Simulation summary

Compound & Space group & expt. & Theory & Remark & E_f [eV/atom] \\
\hline
AuPd₂Sc₂Zn & Amm2 & - & PET-MAD-S 1.6 (machine-learned potential) & - & -0.8 \\
ordered Sr₀.₂₅Ca₀.₇₅O & Pm3̄m & - & vdW-DF-C09 & - & -3.2 \\
BiCuSn & P6₃mc & - & optB88-vdW & - & 0.2 \\
SrMgTl2Cl6 & R-3 & - & r2SCAN+rVV10+SOC & - & -2.0 \\
Cd₃PbS₂Te₂ & P3m1 & - & r²SCAN & - & -0.6 \\
BN₂Sb & P4̄m2 & - & GGA-PBEsol & - & 0.3 \\
Y3PtNi2 & P4/mmm & - & BEEF-vdW & - & -0.7 \\
CdAg5 & P4/mmm & - & HSE & doubtful: it includes the strain energy of another functional's geometry & 0.0 \\
Mg2Cd2ZnTe5 & I-4m2 & - & DFT-LDA & - & -0.5 \\
LaO₈ScTa₂ & C2 & - & r²SCAN & - & -3.4 \\
ordered In₀.₂Al₀.₈P₀.₆As₀.₄ & I4̄m2 & - & r²SCAN & - & -0.6 \\
AlBLi₂Se₄ & I4̄ & - & GGA-PBEsol & - & -0.8 \\
HfN₆TaZr₄ & P3m1 & - & PET-MAD-S 1.6 (machine-learned potential) & - & -1.9 \\
Ni₄SiY & Cmmm & - & RPA@r2SCAN & - & -0.6 \\
Sc4AsN3 & Pm-3m & - & PET-OMAD-S (machine-learned potential) & - & -1.4 \\
AgAlGa₂La & I4̄m2 & - & DFT-LDA & - & -0.6 \\
SnTa₂Te₈W & P3m1 & - & DFT-LDA & - & -0.1 \\
CHf₂N₂Nb & I4/mmm & - & PET-OMAD-S (machine-learned potential) & - & -1.5 \\
ScZr₄ & I4/m & - & rev-vdW-DF2 & - & 0.0 \\
BaGeSr & F4̄3m & - & PET-OMAD-S (machine-learned potential) & - & -0.5 \\
stannite Cu2HgSiTe4 & I-42m & - & HSE & - & -0.2 \\
ordered Sn₀.₁₂₅Ge₀.₆₂₅Si₀.₂₅ & R3m & - & MS-PBEl & doubtful: it includes the strain energy of another functional's geometry & 0.1 \\
Sc2TaNbSe8 & C2 & - & rev-vdW-DF2 & doubtful: it includes the strain energy of another functional's geometry & -1.0 \\
CsLiO₂Zn & P3m1 & - & PBEsol+D3 & - & -1.5 \\
KRuSe2 & R3m & - & mBEEF & - & -0.5 \\
CGe₃Si₄ & P3m1 & - & PET-OMAD-S (machine-learned potential) & - & 0.3 \\
Sc4In2GaN7 & R3m & - & GGA-PBEsol & - & -1.1 \\
Ba₂Zn & Amm2 & - & MS-B86bl & - & 0.0 \\
AlMo₅ & Cmmm & - & HSE & doubtful: it includes the strain energy of another functional's geometry & 0.0 \\
indium(III) telluride & I4₁md & In2Te3 (cubic, F-43m): formation enthalpy = -191.6 kJ/mol (298 K) & GGA-PBEsol & - & -0.2 \\
Mn₂OSe & Fdd2 & - & r2SCAN+rVV10 & doubtful: it includes the strain energy of another functional's geometry & -1.4 \\
Sr2ScO3Cl & P4/nmm & - & MS1 & doubtful: it includes the strain energy of another functional's geometry & -3.2 \\